Computed values

ZrCoGe2Si2 [R3m] | SevenNet-l3i5 (machine-learned potential) | shear modulus (Hill average) 39.15 GPa | Young's modulus (Hill average) 106.4 GPa | elastic constant C11 156.9 GPa | elastic constant C12 108.3 GPa | elastic constant C13 97.26 GPa | elastic constant C33 223.7 GPa